DFT results

Compound & Method & Remark & log10 of the desorption rate constant in s⁻¹ at 200 °C & log10 of the desorption rate constant in s⁻¹ at 300 °C & log10 of the desorption rate constant in s⁻¹ at 400 °C \\
\hline
atomic Cl adsorbed on Rh(100) & detailed balance with unit sticking on optB88-vdW//rev-vdW-DF2 & the same calculation in rev-vdW-DF2 missed its lab check on binding energies & -25.2 & -18.3 & -13.5 \\
AlBr$_{3}$ on Al-terminated ZrAl$_{3}$(110) with the ZrAl₃-type (D0₂₃) structure & detailed balance with unit sticking on optB88-vdW//rev-vdW-DF2 & the same calculation in rev-vdW-DF2 missed its lab check on binding energies & -7.4 & -3.3 & -0.4 \\